Computed values

At the HSE06 level, tetragonal VCuAl [I4mm, No. 107] (constrained to the TaCuAl lattice) shows a DOS within ~0.2 eV of EF of 0.426 states/eV per atom and a Fermi velocity averaged over the Fermi surface of 4.326 10⁵ m/s.
At the LDA level, BaBiAs [P21/m] (on the lattice of BaSbAs) (remark: doubtful) shows a DOS within ~0.2 eV of EF of 0.360 states/eV per atom.